Computed values

| compound | symmetry | case | theory | remark | result |
|---|---|---|---|---|---|
| MgCo7O8 | P3m1, trigonal | uniaxial [0001] strain of +1.5%, laterally clamped | rigid-ion Morse (force field) | not the ground state | energy relative to the unstrained cell 1.133 meV/atom; uniaxial stress, positive in tension 2.035 GPa |
| WC-type niobium mononitride | P-6m2, hexagonal | biaxially strained by -1.2% in the (10-10) plane | PET-OMat-S (machine-learned potential) | - | energy relative to the unstrained cell 7.130 meV/atom; mean in-plane stress, positive in tension -8.869 GPa |
| shandite-type Ni3Sn2S2 | R-3m, rhombohedral | biaxially strained by +3% in the (11-20) plane | PET-MAD-S 1.6 (machine-learned potential) | - | energy relative to the unstrained cell 10.14 meV/atom; mean in-plane stress, positive in tension 3.024 GPa |
| Ba2SrTi3O9 | P3m1 | -1% uniaxial strain along [1-100] | MACE-MPA-0+D3(BJ) (machine-learned potential) | - | energy relative to the unstrained cell 0.860 meV/atom; uniaxial stress, positive in tension -2.219 GPa |
| ScCuOTe | Pmm2 | +3% biaxial strain in the (001) plane | DFT-PBE | - | energy relative to the unstrained cell 18.76 meV/atom; mean in-plane stress, positive in tension 5.121 GPa |
| HfTiSi2 | P21/m | +1.6% biaxial strain in the (001) plane | CHGNet 0.3.0 (machine-learned potential) | - | energy relative to the unstrained cell 3.322 meV/atom; mean in-plane stress, positive in tension 1.828 GPa |
| orthorhombic barium titanium oxide | - | biaxially strained by -1.2% in the (001) plane | DFT-PBEsol | - | energy relative to the unstrained cell 4.418 meV/atom; mean in-plane stress, positive in tension -4.444 GPa |
| Ta2PdS6 | - | ultrathin sheet, in-plane strain: +0.8%, biaxial | CHGNet 0.3.0 (machine-learned potential) | - | energy relative to the unstrained cell 0.878 meV/atom; mean in-plane stress, positive in tension 0.486 N/m |
| NaBiTi2O6 | R3 | +0.8% uniaxial strain along [0001] | DFT-r2SCAN | - | energy relative to the unstrained cell 0.386 meV/atom; uniaxial stress, positive in tension 1.306 GPa |
| HfSnO4 | Cmmm | +2.4% uniaxial strain along [001], other dimensions held | PET-MAD-S 1.6+D3(BJ) (machine-learned potential) | - | energy relative to the unstrained cell 9.476 meV/atom; uniaxial stress, positive in tension 10.16 GPa |
| HfZr3O8 | I-42m, tetragonal | uniaxial [001] strain of +0.5% | SevenNet-0+D3(BJ) (machine-learned potential) | - | energy relative to the unstrained cell 0.190 meV/atom; uniaxial stress, positive in tension 1.080 GPa |
| Li2SrNb2O7 | Cmcm | -0.75% biaxial strain in the (001) plane | PET-OMat-S (machine-learned potential) | - | energy relative to the unstrained cell 0.792 meV/atom; mean in-plane stress, positive in tension -1.460 GPa |
| IrCo4Al7 | Pmmm | +1% biaxial strain in the (001) plane, other dimensions held | PET-OMat-S (machine-learned potential) | - | energy relative to the unstrained cell 3.411 meV/atom; mean in-plane stress, positive in tension 3.583 GPa |
| Na6AsPS4Se4 | P1 | -1% biaxial strain in the (001) plane | PET-OMAD-S+D3(BJ) (machine-learned potential) | - | energy relative to the unstrained cell 0.678 meV/atom; mean in-plane stress, positive in tension -0.542 GPa |
| tetragonal LaOCl | P4/nmm | -3% biaxial strain in the (001) plane | CHGNet 0.3.0+D3(BJ) (machine-learned potential) | - | energy relative to the unstrained cell 10.15 meV/atom; mean in-plane stress, positive in tension -2.915 GPa |
| ScAl2N3 | Cm, monoclinic | uniaxial [100] strain of +2.4% | SevenNet-0 (machine-learned potential) | - | energy relative to the unstrained cell 3.799 meV/atom; uniaxial stress, positive in tension 4.296 GPa |
| WMoCuAl5 | P4/mmm, tetragonal | biaxially strained by +1.6% in the (001) plane | DFT-PBE | - | energy relative to the unstrained cell 7.605 meV/atom |
| Ba2Mn2Sb3Bi | Immm, orthorhombic | (001) in-plane biaxial strain of +3%, no out-of-plane cell relaxation | PET-OMat-S (machine-learned potential) | - | energy relative to the unstrained cell 12.24 meV/atom; mean in-plane stress, positive in tension 1.937 GPa |
| Fe4GeSi3 | R3, rhombohedral | biaxially strained by +1% in the (0001) plane | DFT-PBE | - | energy relative to the unstrained cell 2.895 meV/atom; mean in-plane stress, positive in tension 4.115 GPa |
| Cd3S2Te | P3m1, trigonal | biaxially strained by -1% in the (0001) plane | DFT-PBE | - | energy relative to the unstrained cell 1.492 meV/atom; mean in-plane stress, positive in tension -0.811 GPa |
| CuGaW2O8 | P2 | -1.5% biaxial strain in the (001) plane | DFT-PBE | - | energy relative to the unstrained cell 4.111 meV/atom; mean in-plane stress, positive in tension -3.770 GPa |
| Pb2ZrTiO6 (lead zirconate titanate 50/50) | Pmm2, orthorhombic | (001) in-plane biaxial strain of +1%, no out-of-plane cell relaxation | DFT-PBE | - | energy relative to the unstrained cell 2.410 meV/atom; mean in-plane stress, positive in tension 2.635 GPa |
| MgZnO2 | Cm, monoclinic | biaxially strained by -2% in the (001) plane | DFT-PBEsol | - | energy relative to the unstrained cell 6.431 meV/atom; mean in-plane stress, positive in tension -4.276 GPa |
| CrPS4 (chromium phosphorus tetrasulfide) | - | ultrathin sheet, in-plane strain: +0.5%, biaxial | PET-OMat-S (machine-learned potential) | - | energy relative to the unstrained cell 0.338 meV/atom; mean in-plane stress, positive in tension 0.323 N/m |